Computed values

Q: What does PET-OMat-S (machine-learned potential) give for Cl incorporated on the Se sublattice in Rh$_3$Bi$_2$Se$_2$ [C2/m] (1-in-8 replacement)?
A: The substitutional energy is 0.19 eV.

Q: What does r2SCAN meta-GGA give for VFe$_2$Sn$_2$Pb [Cmmm]?
A: The formation energy from the elements is 0.11 eV/atom.

Task: estimate the r2SCAN meta-GGA result for AuCu$_2$Zn (100) [I4/mmm] (7.5 Å thick layer).
Answer: electron work function 4.49 eV

Q: What does r2SCAN meta-GGA give for Rb$_2$MgCl$_2$I$_2$ (100) [I4/mmm] (12.7 Å thick layer)?
A: The calculated band gap is 3.89 eV.

Task: estimate the DFT (PBEsol) result for the (110) surface of TiTaMoIr [F-43m] (8.9 Å film).
Answer: surface energy 2.95 J m⁻²

Task: estimate the HSE06 hybrid DFT result for the (101) surface of Ru4FeIr4 [I4/mmm] (10.2 Å film).
Answer: total magnetic moment per atom 0.57 Bohr magnetons per atom

Task: estimate the HSEsol result for Sb incorporated on the Sn sublattice (site 1 of 2) in GdRu$_4$Sn$_6$ [I$\bar{4}$2m] (doped with 16.7% antimony) (remark: doubtful: the average over energy may be far from the value at the Fermi level itself, and can even change the other way).
Answer: DOS near E$_F$ (about ±0.4 eV) 0.104 states/eV per atom

Task: estimate the MACE-MPA-0 (machine-learned potential) result for D019 Fe$_3$Ga (10$\bar{1}$0) [P6$_3$/mmc] (4.4 Å thick layer).
Answer: surface energy 1.54 J m⁻²

Task: estimate the PET-OMat-S (machine-learned potential) result for ZnIn2S4 [P-42m].
Answer: bulk modulus K 41 GPa

Task: estimate the r2SCAN meta-GGA result for neutral H at an interstitial site in Cu$_2$MnZrS$_4$ [Fmm2] (32-site supercell, all Δμ = 0 relative to the elemental phases).
Answer: formation energy E$_f$ 0.88 eV

Task: estimate the DFT (PBEsol) result for Li$_4$SrAs$_2$ (11$\bar{2}$0) [R$\bar{3}$m] (10.9 Å thick layer).
Answer: valence band maximum below the vacuum level 3.93 eV

Task: estimate the HISS result for the (100) surface of Cu2MnSiS4 [I-42m] (7.9 Å film).
Answer: electron affinity (EA) 6.75 eV

Task: estimate the DFT (PBEsol) result for In$_3$Se$_2$ [Fdd2] (remark: without LO-TO splitting).
Answer: top zone-centre optical mode 155 cm⁻¹

Task: estimate the DFT (PBEsol) result for a neutral Ti-on-Al antisite defect in Ti$_2$IrCo$_2$PtAl$_2$ [P$\bar{4}$m2] (32-site supercell, all Δμ = 0 relative to the elemental phases).
Answer: formation energy E$_f$ 0.86 eV

Task: estimate the r²SCAN+SOC result for In substituting for Al in Ta5AlSi2 [Fmmm] (1 in 4).
Answer: DOS near E$_F$ (about ±0.4 eV) 0.240 states/eV per atom

Q: What does r2SCAN meta-GGA give for a neutral Cu monovacancy (site 3 of 3) in AuCu$_6$Sn$_5$ [P$\bar{6}$m2] (supercell of 36 atoms)?
A: The mean outward NN displacement Δr around the defect is -0.149 Å and the maximum atomic displacement in the host lattice is 0.306 Å.

Q: What does r2SCAN meta-GGA give for As incorporated on the Se sublattice in Cd$_2$HgS$_2$Se [Imm2] (1-in-5 replacement)?
A: The substitutional energy is 1.87 eV.

Q: What does r2SCAN meta-GGA give for Mn$_3$Pt (311) [Pm$\bar{3}$m] (4.3 Å thick layer)?
A: The DOS near E$_F$ (about ±0.2 eV) is 0.538 states/eV per atom, the spin polarization P close to the Fermi level is -34.91 % and the largest on-site spin moment is 4.358 μ_B.

Q: What does SG4 give for In$_3$Se$_2$S$_2$ [R3m]?
A: The DOS near E$_F$ (about ±0.4 eV) is 0.329 states/eV per atom.

Task: estimate the r2SCAN meta-GGA result for the (100) surface of SrPdZnGa2 [I-4m2] (6.6 Å film).
Answer: DOS near E$_F$ (about ±0.2 eV) 0.315 states/eV per atom

Task: estimate the vdW-DF2 result for Pb incorporated on the Al sublattice (site 1 of 3) in InAl$_3$B$_2$P$_6$ [P3m1] (1-in-9 replacement).
Answer: substitutional energy 3.30 eV

Q: What does r2SCAN meta-GGA give for Li incorporated on the Pd sublattice (next to 4 Ag and 8 Pd) in Pd$_4$Ag [C2/m] (1-in-28 replacement)?
A: The unit cell dimension a is 4.821 Å, the unit-cell parameter b is 13.96 Å, the unit-cell edge length c is 2.780 Å, the average distance from the dopant site to its 12 nearest neighbors is 2.768 Å and the change in cell volume per atom is -0.381 %.

Q: What does MS-B86bl give for a (010)-oriented surface of plutonium (Pu) [Fddd] (12.4 Å thick layer)?
A: The DOS near E$_F$ (about ±0.2 eV) is 2.602 states/eV per atom.

Task: estimate the DFT (PBEsol) result for BaCu$_2$S$_2$ (001) [Pnma] (20.4 Å thick layer).
Answer: electron affinity (EA) 1.96 eV